{"compound": "NiIr₃", "space_group": "Pm-3m, #221", "method": "rSCAN", "N(E) within ~0.4 eV of EF [states/eV per atom]": 0.973, "spin polarization around the Fermi energy [%]": -10.59, "maximum site-projected spin moment [μB]": 0.923}
{"compound": "Cs₅Sr₂BiSb₂", "space_group": "I4mm, #107", "method": "PET-OMat-S+D3(BJ) (machine-learned potential)", "VRH shear modulus G [GPa]": 8.33, "Young's modulus (Voigt–Reuss–Hill average) [GPa]": 21.19, "largest normal-mode wavenumber at the simulation cell's Brillouin-zone center [cm-1]": 118.2, "energy of mixing ΔE_mix (reference states: Cs₅Sr₂Sb₃ and Cs₅Sr₂Bi₃, both in space group I4/mmm) [meV/atom]": 5.564, "Hill-averaged Poisson ratio": 0.272, "vL (polycrystal) [km/s]": 2.454}
{"compound": "Pb₂ZrTiO₆", "space_group": "Amm2, #38", "system": "neutral Liᵢ defect, 30-atom cell", "method": "DFT (PBE)", "remark": "doubtful: the moment doesn't fit the electron count, so bands are partly filled on this k-mesh", "calculated largest energy gap near the Fermi level [eV]": 2.300, "calculated energy gap between occupied and unoccupied states [eV]": 0.000}
{"compound": "RuVO₄(010) surface", "space_group": "P2₁/c, #14", "system": "9.5 Å film", "method": "DFT (r2SCAN)", "remark": "doubtful: it includes the strain energy of another functional's geometry", "E_surf [J m⁻²]": 1.0}
{"compound": "LiSbS2", "space_group": "C2/c", "method": "LAK", "remark": "doubtful: it includes the strain energy of another functional's geometry", "formation enthalpy [eV/atom]": -0.7}
{"compound": "β-Ge₃N₄(0001) surface", "system": "7.8 Å film", "method": "DFT (LDA)", "remark": "doubtful: it includes the strain energy of another functional's geometry", "E_surf [J m⁻²]": 2.4}
{"compound": "AlGaP₂", "space_group": "P-4m2, #115", "method": "PBE+D3", "volume [Å3/atom]": 21}
{"compound": "Zn₂SiGeAs₄", "space_group": "I-4, #82", "system": "neutral V_As defect, 40-atom cell", "method": "DFT (r2SCAN)", "mean radial shift ⟨Δr⟩ of the defect's first neighbours (negative if inward) [Å]": 0.013, "displacement d_max of the most displaced host atom [Å]": 0.406}
{"compound": "Sn₂SSe(11-20) surface", "space_group": "R-3m, #166", "system": "4.1 Å film", "method": "DFT (PBEsol)", "calculated smallest valence-to-conduction band gap at the same k-point [eV]": 1.460}
{"compound": "CaCd₂C₃N₆", "space_group": "C2/m, #12", "method": "MACE-MPA-0 (machine-learned potential)", "volume [Å3/atom]": 14}
{"compound": "AgCu(001) surface", "space_group": "C2/m, #12", "system": "8.6 Å film", "method": "vdW-DF-C09", "workfunction [eV]": 4.5}
{"compound": "IrCo3", "space_group": "P-6m2", "system": "neutral Co vacancy (next to 12 Co), 36-atom cell", "method": "DFT (PBEsol)", "mean radial shift ⟨Δr⟩ of the defect's first neighbours (negative if inward) [Å]": -0.009, "displacement d_max of the most displaced host atom [Å]": 0.043}
{"compound": "orthorhombic GeS", "system": "nanosheet, 1 layer", "method": "MACE-MPA-0 (machine-learned potential)", "remark": "doubtful: it includes the strain energy of another functional's geometry", "formation enthalpy [eV/atom]": -0.2}
{"compound": "Ge₂SSe", "system": "nanosheet", "method": "DFT (r2SCAN)", "electron affinity χ [eV]": 3.2}
{"compound": "Ge₄Si", "space_group": "C2/m, #12", "system": "Al_Ge defect (site 2 of 4), 1 in 24", "method": "GFN1-xTB (tight binding)", "calculated energy gap between occupied and unoccupied states [eV]": 0.000}
{"compound": "Ti2CoCuSb2", "space_group": "R3m", "system": "(11-20) surface, 8.4 Å film", "method": "DFT (r2SCAN)", "remark": "doubtful: it includes the strain energy of another functional's geometry", "E_surf [J m⁻²]": 1.1}